DFT results

At the HISS level, HfTi2VSe8 in P2/m shows a maximum spin magnetic moment on a single atom of 1.873 Bohr magnetons.